First-principles data

Compound, Case, Method, Remark, Interatomic distance between bonded F and B atoms [Å], Δz above the uppermost heavy atom of the adsorbate-free surface [Å]
clean (101)-oriented anatase-type TiO2 surface, "F atom (bonded to B; one of 2 alike) of intact adsorbed BF3, adsorption density 0.86 nm⁻²", r²SCAN+rVV10, -, 1.35, 2.1
"uncovered, distorted (100) face of TaN in its cubic phase", "F atom (bonded to B) of intact adsorbed BF3, adsorption density 0.65 nm⁻²", r²SCAN+rVV10, "the thin slab distorts; the surface is metastable, as it has a lower form", 1.34, 2.8
"clean, dimerized Si0.5Ge0.5(100) with p(2x2) dimer buckling", "F atom (in BF2; bonded to B; one of 2 alike) of reacted BF3 (split into BF2 (on Ge) and F (on Si)), adsorption density 0.82 nm⁻²", r²SCAN+rVV10, one random arrangement of the alloy; other products may be lower, 1.32, 2.2